Crystal; Symmetry; Case; Functional; Remark; Result
Pt(100) [Fm-3m]/PtGe(011) [Pnma] interface, lattice match 4; -; -; r2SCAN+rVV10; -; "interfacial work of separation 3.43 J m⁻²; shortest film–substrate distance 2.33 angstrom; ΔΦ (Pt relative to PtGe) 0.890 eV"
NbW9; P4/mmm; -; r²SCAN; -; net spin moment 0.00 μB/atom
Sn(100) [I4_1/amd] contact on CaO(100) [Fm-3m]; -; -; r2SCAN+rVV10 with HSE06 band edges; this method failed a lab check: a barrier's change between two metals on one substrate; "electron barrier height 2.51 eV; hole barrier height 2.81 eV"
TaW3; Fm-3m; (211) face; r²SCAN; -; surface energy per unit area 3.67 J m⁻²
HfMoNiB2; Imm2; -; r²SCAN; -; "modulus of elasticity in shear 179 GPa; elastic modulus 434 GPa"
Fm-3m NbC(100) on P63/mmc La(0001); -; -; r2SCAN+rVV10; -; "interfacial work of separation 2.60 J m⁻²; shortest film–substrate distance 2.58 angstrom; ΔΦ (NbC relative to La) 0.341 eV"
Fm-3m SrCl2(111) on P63mc CdSe(10-10); -; -; r2SCAN+rVV10 with HSE06 band edges; -; "VBO (SrCl2 − CdSe) -2.33 eV; CBO (SrCl2 − CdSe) 2.86 eV"
Pt(111) [Fm-3m]/Al2O3(11-23) [R-3c] interface, lattice match 2; -; -; r2SCAN+rVV10; this method failed a lab check: work of separation; interfacial work of separation 1.70 J m⁻²
Ru(10-11) [P6_3/mmc]/C(110) [Fd-3m] interface, lattice match 2; -; -; r2SCAN+rVV10; -; shortest film–substrate distance 2.00 angstrom
Si(111) [Fd-3m]/MgAl2C2(0001) [P-3m1] heterojunction; -; -; r2SCAN+rVV10 with HSE06 band edges; -; "VBO (Si − MgAl2C2) 0.285 eV; CBO (Si − MgAl2C2) -1.13 eV"
MgCl2(0001) [P-3m1]/Te(10-10) [P3_121] interface; -; -; r2SCAN+rVV10; -; "interfacial work of separation 0.163 J m⁻²; shortest film–substrate distance 3.54 angstrom; interface dipole potential -0.0426 eV"
GaS(0001) [P6_3/mmc]/Bi2Se3(0001) [R-3m] interface; -; -; r2SCAN+rVV10; -; "interfacial work of separation 0.213 J m⁻²; shortest film–substrate distance 3.46 angstrom; interface dipole potential -0.0625 eV"
junction between InGaAs (50% In) and Al0.625Ga0.375As0.5Sb0.5 on InP(001); -; -; HSE06 with spin–orbit coupling; -; "CBO (Al0.625Ga0.375As0.5Sb0.5 − In0.5Ga0.5As) 0.998 eV; VBO (In0.5Ga0.5As − Al0.625Ga0.375As0.5Sb0.5) -0.0926 eV; computed band gap of In0.5Ga0.5As 0.652 eV; computed band gap of Al0.625Ga0.375As0.5Sb0.5 1.56 eV"
SnO2(101) [P4_2/mnm]/PbCl2(101) [Pnma] interface; -; -; r2SCAN+rVV10; -; "interfacial work of separation 0.763 J m⁻²; shortest film–substrate distance 2.39 angstrom; interface dipole potential 0.534 eV"
P63mc BeO(11-20) on R-3m YOF(0001); -; -; r2SCAN+rVV10; -; "interfacial work of separation 0.937 J m⁻²; shortest film–substrate distance 1.62 angstrom; interface dipole potential 0.778 eV"
P63/mmc Ti(0001) on Fm-3m LiCl(100); -; -; r2SCAN+rVV10; -; "shortest film–substrate distance 2.69 angstrom; interface dipole potential 2.48 eV"